DFT results

## Sn$_5$La in Immm
DFT-r2SCAN results
resistivity times mean free path along worst axis: 21.6 ×10⁻¹⁶ Ω m²

## Zn$_2$Ag$_2$Sr$_3$ in C2/m
DFT-r2SCAN results
nearest neighbours (Zn–Zn): 2.54 Å
nearest neighbours (Ag–Zn): 2.70 Å
nearest neighbours (Sr–Zn): 3.20 Å

## NbLi$_7$N$_4$ in P4$_2$/nmc
DFT-r2SCAN results
formation energy: -0.88 eV per atom

## Rh$_3$Co$_3$W$_2$ in Pm
DFT-r2SCAN results
calculated band gap: 0.00 eV